Computed values

Ba3Sb2P in P-62m by AMSET without the carriers' screening of phonons (r2SCAN's bands fitted to HSE06's, with spin-orbit coupling) => ratio of POP to total scattering rate for electrons in the pristine crystal at T = 600 K 89 %, ratio of the maximum n-type power factor along the best axis to the worst-axis power factor at the same carrier concentration (AMSET, 600 K) 211.8, AMSET-calculated best-axis power factor (PF) at 600 K, maximized over electron concentration 52.7 μW/(cm K²), electrical conductivity σ calculated with AMSET for 10¹⁹ cm⁻³ electron doping at 600 K 67 S/cm, electron mobility at n = 10¹⁹ cm⁻³ and 600 K (AMSET) 42 cm2/V·s
ordered Cd0.8Zn0.2Te in R3m by G0W0@r2SCAN, with spin-orbit coupling where it matters, averaged at 300 K, over all directions => direction-averaged hole mass from G0W0 0.511 m₀
Ba3Cr2Se6 in R-3c by DFT-r2SCAN => density 5.52 g/cm3, energy above the convex hull of competing phases 39 meV per atom, energy of cohesion 4.22 eV/atom
Ti4BN2(130) slab in Cmcm by DFT-r2SCAN => workfunction 3.78 eV
NaCd2InTe4 in I-42m by a thermal average over PBEsol's bands (fitted to HSE06's, with spin-orbit coupling) => m*_cond (electrons, HSE06 bands) 0.152 m₀
NbW2Mo8(20-1) slab in C2/m by DFT-r2SCAN => surface energy γ 3.33 J/m^2
Y2AlGe3 in Pnma by r2SCAN, with independent particles => Im(ñ) of the film at 365 nm 2.91, 365 nm refractive index (RI) of the film 2.95
epsilon-Hf3N2, spin-orbit: if heavy by the Boltzmann equation for a metal (on r2SCAN's electron-phonon coupling, with PBEsol's spin-orbit correction) => ρ_ph(300 K) from r2SCAN with any SOC correction 30.32 micro-ohm cm, phonon-limited resistivity at 300 K along the most conductive direction (r2SCAN, with any spin-orbit correction) 21.52 micro-ohm cm, ρ_max/ρ_min over directions (r2SCAN, SOC-corrected where applicable) 1.77, electron λ_mfp (300 K, r2SCAN, any SOC correction applied) 7.2 nm, τ_Drude (300 K, r2SCAN, SOC-corrected where applicable) 13.3 fs, r2SCAN square-wire resistivity ρ (w = 8 nm, T = 300 K, any SOC correction included) 39.0 micro-ohm cm